Simulation summary

At the HSE06 ΔSCF on r²SCAN+rVV10 geometries level, an N atom (in C9H24N3Zr; bonded to 2 C and Zr; one of 3 alike) of the adsorbed product of the step O-H* + Zr(NEtMe)4 → O-Zr(NEtMe)3* + HNEtMe on low-cristobalite SiO2 (101) facet terminated by single silanols at 4.9/nm² (surface coverage 0.61 nm⁻²) (remark: not checked against measurements; the product may have lower forms) shows a N 1s photoemission binding-energy shift ΔE_b from the N site bonded to 2 C and Zr in an isolated TEMAZr molecule of 0.29 eV.

At the RPBE ΔSCF on r²SCAN+rVV10 geometries level, an N atom (in C6H16NSi; bonded to 2 C and Si, and to Si of the surface) of reacted SiH3(NiPr2) (split into C6H16NSi (on Co and Si) and H (on Co and Si)) on uncovered (111) face of CoSi2 with a terminal silicon–cobalt–silicon trilayer (surface coverage 0.91 nm⁻²) (remark: not checked against measurements; other products may be lower) shows a chemical shift of the nitrogen 1s binding energy relative to nitrogen bound to 2 C and Si in SiH3(NiPr2) vapour, after adding the work function that the surface has before adsorption of -0.12 eV.

At the HSE06 ΔSCF level, an N atom (bonded to 3 Si at 1.71 to 1.74 Å; 1.7 Å from the defect's centre; 0.4 Å into the amorphous Si3N4 from the interface) at a Si dangling bond (backed by three N) (charge +1; 2.0 Å into the amorphous Si3N4 from the interface) in a stack of SiO2 on the Si3N4 substrate in model 2 (remark: atoms' shifts narrowly missed their lab check; one small model of the interface) shows a N 1s XPS peak shift toward higher binding energy from the average position inside the amorphous Si3N4 before the defect is introduced of 1.67 eV.

According to HSE06 ΔSCF on r²SCAN+rVV10 geometries, an N atom (bonded to 2 C, and to Hf of the surface) of intact adsorbed pyridine on fluorinated monoclinic HfO2(-111), with 18.3 F per nm² (coverage 0.76 per nm²) (remark: not checked against measurements; the surface is metastable, as it has a lower form; a bond of the surface opens) has a core-level N 1s binding-energy shift (relative to N bonded to 2 C in gaseous pyridine) of 1.52 eV.